First-principles data

Q: What does PBE0 give for P substituting for Te (2-fold site) in Ga2Te3 (I41md) (1 in 18)?
A: The theoretical maximum gap around the Fermi energy is 1.397 eV, the theoretical energy separation between the highest filled and lowest empty states is 1.397 eV, the cell spin magnetic moment is 1 μ_B and the largest on-site spin moment is 0.483 μ_B.
In the lab, undoped Ga2Te3 (F-43m) shows a band gap of 1.1 eV (298 K).

Task: estimate the r2SCAN meta-GGA result for the (010) face of monoclinic nickel tungsten oxide (P21/c) (slab thickness = 9.3 Å).
Answer: surface energy 0.77 J m⁻²

Q: What does HSE06 hybrid DFT give for the (100) face of tetragonal Ta2RuPt (I4/mmm) (slab thickness = 6.1 Å) (remark: doubtful: it includes the strain energy of another functional's geometry)?
A: The surface energy is 3.02 J m⁻².

Q: What does HISS give for the (100) face of orthorhombic YSc2N3 (Pmmn) (slab thickness = 6.5 Å)?
A: The E_vac − E_CBM is 1.55 eV.

Task: estimate the HSE06+D3 result for monoclinic ZrTeS4 (P2/m).
Answer: theoretical bandgap energy 1.53 eV

Q: What does DFT (PBEsol) give for the (110) face of orthorhombic Zr2Co2Sn (Cmmm) (slab thickness = 14.9 Å)?
A: The work function φ is 3.59 eV.

Task: estimate the DFT (PBEsol) result for the (11-20) face of rhombohedral ScZrN2 (R-3m) (slab thickness = 6.4 Å).
Answer: surface energy 3.03 J m⁻²

Q: What does MACE-MPA-0 (machine-learned potential) give for Sn substituting for Al in Nb5Al (C2/m) (1 in 4)?
A: The ΔE_sub is 0.18 eV.

Task: estimate the MVS result for trigonal HfTiSi (P31m).
Answer: DOS near E_F (about ±0.4 eV) 0.507 states/eV per atom

Q: What does HSE06 hybrid DFT give for the (001) face of monoclinic WTiO4 (P21) (slab thickness = 15.2 Å) (remark: doubtful: it includes the strain energy of another functional's geometry)?
A: The surface energy is 1.25 J m⁻².

Task: estimate the N12-SX result for the (11-20) surface of RaCd2P2 (P-3m1) (4.4 Å film).
Answer: theoretical bandgap energy 1.62 eV

Q: What does HSE03 give for trigonal Sr2NiCu3Si2 (P3m1)?
A: The DOS near E_F (about ±0.2 eV) is 0.331 states/eV per atom.

Task: estimate the r2SCAN meta-GGA result for a W_{Cr} center in A-site-ordered perovskite YCr4Cu3O12 (on 1 of 8 sublattice sites) (remark: doubtful).
Answer: ΔE_sub -1.67 eV

Q: What does DFT (PBEsol) give for the (100) face of tetragonal Zn2GaPN4 (I-4) (slab thickness = 11.1 Å)?
A: The surface energy is 2.80 J m⁻².

Q: What does HISS give for a (001) film of Ta4NbC5 (about 9 Å thick, with Hf for the outermost Ta)?
A: The work function φ is 3.28 eV.

Q: What does DFT (PBEsol) give for the (11-20) face of rhombohedral Mg2YCu2Ge2 (R-3m) (slab thickness = 6.3 Å) (remark: doubtful: the cells may differ in a second way, such as a distortion that only some of them made, so their differences needn't come from the stated change)?
A: The DOS near E_F (about ±0.2 eV) is 0.488 states/eV per atom.

Q: What does MACE-MPA-0 (machine-learned potential) give for Mg substituting for Pd in Pd3In7 (Im-3m) (1 in 12)?
A: The ΔE_sub is 1.45 eV.

Task: estimate the r2SCAN meta-GGA result for Zn substituting for Mg in BaCaMg (I4mm) (1 in 9).
Answer: unit-cell edge length a 4.145 Å, lattice parameter c 14.50 Å, average of the 12 shortest interatomic distances from the doping site 3.718 Å and per-atom volume change ΔV/V_0 -1.636 %

Q: What does DFT (PBEsol) give for the (110) face of cubic LaYPdCu (F-43m) (slab thickness = 7.5 Å)?
A: The work function φ is 3.07 eV.

Task: estimate the MACE-MPA-0 (machine-learned potential) result for monoclinic Mg3Au2In2Ge2 (Cm).
Answer: formation energy from the elements -0.22 eV per atom

Q: What does optPBE-vdW give for Si substituting for C in Ti2GaC (R3m) (1 in 7)?
A: The DOS near E_F (about ±0.4 eV) is 0.473 states/eV per atom.

Task: estimate the rev-vdW-DF2 result for a neutral C interstitial in Zr3B4 (Immm) (35-atom cell).
Answer: DOS near E_F (about ±0.4 eV) 0.345 states/eV per atom

Q: What does r²SCAN+rVV10 give for orthorhombic Ni5Pd3Cu4Sn4 (Pmmm)?
A: The formation energy from the elements is -0.15 eV per atom.

Q: What does DFT (PBEsol) give for a neutral O vacancy (next to 1 Si) in Cd4GeSiO8 (P2/m) (28-atom cell, from the pure elements)?
A: The energy of formation is 3.84 eV.